| Crystal | System | Theory | Remark | ⁶⁷Zn NMR quadrupolar coupling parameter C_Q [MHz] |
|---|---|---|---|---|
| amorphous InGaZnO₄ (a-InGaZnO₄) | Zn atom (bonded to 4 O; 3.50 Å from the defect) at an O vacancy (charge +2; the missing O was bonded to 3 In and 1 Zn; nearest metals In at 2.1 Å, Zn at 2.2 Å, In at 2.4 Å, In at 2.9 Å and Ga at 3.0 Å) | HSE06 on r²SCAN geometries | such values missed their lab check; a learned potential made the glass | 12.4 |